First-principles data

Q: What does r²SCAN with HSE06 band edges give for the amorphous silica/barium interface (remark: a learned potential made the glass; doubtful)?
A: The hole barrier height is 6.42 eV.

Task: estimate the r²SCAN+rVV10 with HSE06 band edges result for trigonal zirconium ditelluride (0001)/orthorhombic bismuth oxysulfide (021) (remark: this method failed a lab check: a barrier's change between two metals on one substrate).
Answer: hole barrier height 0.49 eV

Task: estimate the r²SCAN with HSE06 band edges result for the amorphous zirconia/crystalline Mo3TaC4 interface, with 7 O/nm² at the interface (remark: a learned potential made the glass; doubtful).
Answer: hole barrier height 3.483 eV

Task: estimate the r²SCAN with HSE06 band edges result for the amorphous zirconia/Ta3Sn interface (remark: a learned potential made the glass; doubtful).
Answer: hole barrier height 3.721 eV

Q: What does r²SCAN with hybrid band edges give for gallium nitride with an amorphous Zr0.9Ba0.1O1.38N0.35 overlayer (remark: a learned potential made the glass)?
A: The valence-band edge of GaN above that of Zr0.9Ba0.1O1.38N0.35 is 0.182 eV.

Q: What does r²SCAN with HSE06 band edges give for the amorphous zirconia/crystalline Pt3Ta interface, with 2 O/nm² at the interface (remark: a learned potential made the glass; doubtful)?
A: The hole barrier height is 2.955 eV.

Q: What does r²SCAN with hybrid band edges give for gallium nitride with an amorphous praseodymium orthotantalate overlayer (remark: a learned potential made the glass; 4f levels left out)?
A: The valence-band edge of GaN above that of PrTaO4 is 1.115 eV.

Q: What does r²SCAN with hybrid band edges give for amorphous Zr0.8Al0.2O1.16N0.5 on GaN (remark: a learned potential made the glass)?
A: The valence-band edge of GaN above that of Zr0.8Al0.2O1.16N0.5 is 0.129 eV.

Task: estimate the r²SCAN with dielectric-dependent hybrid r²SCAN band edges result for indium phosphide (001) with an amorphous alumina overlayer (remark: a learned potential made the glass; this method failed its lab check).
Answer: valence-band edge of InP above that of Al2O3 3.36 eV and internal photoemission threshold 4.01 eV

Task: estimate the r²SCAN with HSE06 band edges result for the amorphous hafnium oxide/Sr3Ru interface (remark: a learned potential made the glass; doubtful).
Answer: hole barrier height 4.659 eV

Task: estimate the r²SCAN with HSE06 band edges result for Ni3Ru on amorphous SiO2 (remark: a learned potential made the glass; doubtful).
Answer: hole barrier height 4.899 eV

Q: What does r²SCAN with HSE06 band edges give for the amorphous alumina/crystalline tungsten interface, with 4.5 O/nm² at the interface (remark: a learned potential made the glass; doubtful)?
A: The hole barrier height is 3.75 eV.

Q: What does r²SCAN with HSE06 band edges give for AgZr on amorphous Al2O3 (remark: a learned potential made the glass; doubtful)?
A: The hole barrier height is 4.531 eV.

Task: estimate the r²SCAN with HSE06 band edges result for the amorphous alumina/largely disordered BeTl interface, with 7 O/nm² at the interface (remark: a learned potential made the glass; doubtful).
Answer: hole barrier height 4.119 eV

Task: estimate the r²SCAN with HSE06 band edges result for the amorphous hafnium oxide/Ga3Zr interface (remark: a learned potential made the glass; doubtful).
Answer: hole barrier height 4.093 eV

Q: What does r²SCAN with HSE06 band edges give for the amorphous hafnium silicate/crystalline NbZrN2 interface, with 7 O/nm² at the interface (remark: a learned potential made the glass; doubtful)?
A: The hole barrier height is 3.626 eV.

Task: estimate the r²SCAN with HSE06 band edges result for crystalline MoW on amorphous HfSiO4 with 7 O/nm² between them (remark: a learned potential made the glass; doubtful).
Answer: hole barrier height 3.635 eV

Q: What does r²SCAN with HSE06 band edges give for the amorphous alumina/crystalline MoWC2 interface (remark: a learned potential made the glass; doubtful)?
A: The hole barrier height is 3.906 eV.

Q: What does r²SCAN+rVV10 with HSE06 band edges give for monolayer bismuth oxychloride supported on gold(111) (remark: this method failed a lab check: a barrier's change between two contacts, against spectra)?
A: The hole barrier height is 3.399 eV.

Task: estimate the r²SCAN with HSE06 band edges result for largely disordered BeRe on amorphous Al2O3 (remark: a learned potential made the glass; doubtful).
Answer: hole barrier height 4.347 eV

Q: What does r²SCAN with hybrid band edges give for amorphous Hf1O1.22N0.52 on 4H-SiC (remark: a learned potential made the glass)?
A: The valence-band edge of 4H-SiC above that of Hf1O1.22N0.52 is 1.06 eV.

Task: estimate the r²SCAN with HSE06 band edges result for silicon(111) with an epitaxial neodymium oxide overlayer (remark: this method failed its lab check; 4f levels left out).
Answer: valence-band edge of Si above that of Nd2O3 2.09 eV and internal photoemission threshold 3.10 eV

Task: estimate the r²SCAN with HSE06 band edges result for the amorphous hafnium oxide/CuHf interface (remark: a learned potential made the glass; doubtful).
Answer: hole barrier height 4.34 eV

Q: What does r²SCAN with HSE06 band edges give for the amorphous hafnium oxide/Sb3Co interface (remark: a learned potential made the glass; doubtful)?
A: The hole barrier height is 3.217 eV.

Q: What does r²SCAN with hybrid band edges give for amorphous Hf0.7Mg0.3O1.46N0.16 on GaN (remark: a learned potential made the glass)?
A: The valence-band edge of GaN above that of Hf0.7Mg0.3O1.46N0.16 is 0.573 eV.

Q: What does r²SCAN with hybrid band edges give for gallium nitride with an amorphous Ca0.6Si0.4O1.4 overlayer (remark: a learned potential made the glass)?
A: The valence-band edge of GaN above that of Ca0.6Si0.4O1.4 is 1.161 eV.

Task: estimate the r²SCAN with hybrid band edges result for 4H-SiC with an amorphous Ho0.6Sc0.4O1.5 overlayer (remark: a learned potential made the glass; 4f levels left out).
Answer: valence-band edge of 4H-SiC above that of Ho0.6Sc0.4O1.5 2.496 eV

Q: What does r²SCAN with HSE06 band edges give for the amorphous alumina/crystalline Mo3ZrC4 interface (remark: a learned potential made the glass; doubtful)?
A: The hole barrier height is 4.481 eV.

Task: estimate the r²SCAN with hybrid band edges result for gallium nitride with an amorphous Mg0.8Nd0.2O1.1 overlayer (remark: a learned potential made the glass; 4f levels left out).
Answer: valence-band edge of GaN above that of Mg0.8Nd0.2O1.1 1.503 eV

Task: estimate the r²SCAN with HSE06 band edges result for the amorphous zirconia/crystalline NbTaN2 interface, with 4.5 O/nm² at the interface (remark: a learned potential made the glass; doubtful).
Answer: hole barrier height 3.28 eV

Task: estimate the r²SCAN with hybrid band edges result for gallium nitride with an amorphous Mg0.6Nb0.4O1.6 overlayer (remark: a learned potential made the glass).
Answer: valence-band edge of GaN above that of Mg0.6Nb0.4O1.6 1.60 eV

Q: What does r²SCAN with HSE06 band edges give for crystalline AlMo on amorphous HfSiO4 with 7 O/nm² between them (remark: a learned potential made the glass; doubtful)?
A: The hole barrier height is 4.436 eV.